DFT results

[scalar-relativistic r2SCAN] free pair of neutral nickel and rubidium atoms, lowest electronic state found, classical scattering, repulsive part of the potential, Ni projectile on a stationary Rb target, lab-frame energy (remark: not checked against measurements): nuclear stopping cross section (at 169 eV) = 300 eV Å², nuclear stopping cross section (at 506 eV) = 575 eV Å², nuclear stopping cross section (at 1687 eV) = 1090 eV Å², nuclear stopping cross section (at 5060 eV) = 1690 eV Å²
[scalar-relativistic r2SCAN] an isolated pair of neutral H and I atoms, lowest electronic state found, classical scattering by the repulsive part of the potential, I striking H at rest, by laboratory energy (remark: not checked against measurements): nuclear stopping cross section (at 12690 eV) = 243 eV Å², nuclear stopping cross section (at 38069 eV) = 339 eV Å², nuclear stopping cross section (at 126897 eV) = 418 eV Å², nuclear stopping cross section (at 380692 eV) = 405 eV Å²
[scalar-relativistic r2SCAN] free pair of neutral sodium and bromine atoms, lowest electronic state found, classical scattering, repulsive part of the potential, Na projectile on a stationary Br target, lab-frame energy (remark: not checked against measurements): nuclear stopping cross section (at 129 eV) = 138 eV Å², nuclear stopping cross section (at 386 eV) = 239 eV Å², nuclear stopping cross section (at 1288 eV) = 394 eV Å², nuclear stopping cross section (at 3863 eV) = 534 eV Å²
[scalar-relativistic r2SCAN] free pair of neutral beryllium and osmium atoms, lowest electronic state found, classical scattering, repulsive part of the potential, Os projectile on a stationary Be target, lab-frame energy (remark: not checked against measurements): nuclear stopping cross section (at 2211 eV) = 447 eV Å², nuclear stopping cross section (at 6632 eV) = 763 eV Å², nuclear stopping cross section (at 22108 eV) = 1200 eV Å², nuclear stopping cross section (at 66324 eV) = 1600 eV Å²